DFT results

Os at the Ti position (Os_{Ti}) in rutile TiO₂ in P4₂/mnm (charge +2, spin 1, about C2h symmetry, nucleus: Ti with 6 O at 1.92 to 2.01 Å, 3.6 Å from the atom with the most spin, mean of 2 alike) was studied in DD-PBE0 on HSE06 geometries (remark: not checked against measurements), where its ⁴⁷Ti QCC equals -19.6 MHz.

Within ωB97M-V/C-PCM//B3LYP-D4, the aqueous cleavage of the Ge-O bond of Ge(SiH3)3-OH (a cluster model of SiGe) by H2O2 (keeping its O-O bond) (3 further explicit waters, etchant at 1 mol/L, direct path with no adduct) (remark: this method missed its lab check; the change with temperature is unreliable) is found to have a log10 of the Eyring rate constant per bond (s⁻¹) at 80 °C and 1 M etchant of -4.7.

Hg on Mg's site in MgO in Fm-3m (charge -1, spin 1/2, about Oh symmetry, nucleus: Mg with 6 O at 2.10 to 2.13 Å, 2.97 Å from the atom with the most spin, mean of 12 alike) was studied in r2SCAN on HSE06 geometries (remark: the isotropic part lacks core polarization), where its ²⁵Mg isotropic hyperfine coupling constant equals -1.07 MHz and its ²⁵Mg axial hyperfine parameter b (A∥ = a + 2b) equals -0.10 MHz.

Within RPBE//rev-vdW-DF2, the reaction Rh(EtCp)(chd)* + O* → Rh(cyclo[CH2CHCHCHCHCH])(EtCp)* + OH* on Rh(111) precovered with 7.6 O per nm² (1.57 nm² cell, chd: 1,3-cyclohexadiene) (remark: the layer has a lower arrangement that the search missed; the search may have missed a lower arrangement of the layer; it binds differently on the clean surface; the clean surface's cell may differ in width) is found to have a ΔΔE_TS (covered − clean, each vs. gas phase) of -0.38 eV.

Within r2SCAN+rVV10, the etch step (*N)2SiF2 + CHF3(g) → (*N)SiF3 + *N(CHF2) (CHF3 breaking the Si-N back bond; once the site has reacted with 1 HF; the site also has a dative bond to *NH2) on β-Si₃N₄(0001) with 6.0 × 10¹⁴ NH₂/cm² and 6.0 × 10¹⁴ NH/cm² (1.50 nm² cell) is found to have a HOMO level of the slab before the etch step (E_vac = 0) of -4.59 eV, a slab LUMO energy vs. vacuum before the reaction step of -0.72 eV and a Δμz per cell (TS − initial surface, z pointing out of the surface) of 0.00 e Å.

A S–O defect pair (S_{Si}–Oᵢ) in Si (in its lowest form at each charge) was studied in r2SCAN meta-GGA, where its defect relaxation volume in charge state +2 at EF = E_VBM equals 11.2 Å3, its ΔV_rel (q = +2, EF = EC) equals 5.5 Å3, its (dE_f/dε_∥)_min over orientations, (001) biaxial strain, tension positive, q = +2, EF = E_VBM equals -87 meV/%, its largest (most positive) strain derivative of the formation energy among defect orientations, (001) biaxial tension, charge state +2, Fermi level at the valence band maximum equals -82 meV/%, its dE_f/dε for uniaxial stress ∥ [110] (ε > 0 in tension, q = +2, EF = E_VBM, min. over orientations) equals -93 meV/% and its strain coefficient of the formation energy (tension positive) for uniaxial loading along [110] with free lateral relaxation, most positive over orientations, charge +2, Fermi level at EV equals 11 meV/%.

The reaction OH* + AcOH → OAc* + H2O (surface group's replacement) on hydroxylated bixbyite In2O3(111), with 3.4 bridging OH per nm² (1.78 nm² cell) was studied in RPBE//r2SCAN+rVV10 (remark: not checked against measurements), where its best-site reaction energy including product desorption, from separated reactants to separated products (best of the sites found) equals -0.43 eV.

Within r2SCAN meta-GGA, an excess carbon atom in a-Ti₃₅Si₂₂N₄₃ (in one cell, at the highest saddle of the easiest endless path, with nearby atoms Si 1.87, Ti 1.97, Ti 1.98 Å away) (remark: a learned potential made the glass) is found to have a q_Bader(C) of -1.99 e, an approximate partial molar volume of carbon (per atom) of 4.9 Å3, a change in total magnetic moment of the supercell when C is added of 0.64 μB and a largest displacement magnitude among host atoms (on N) of 1.33 Å.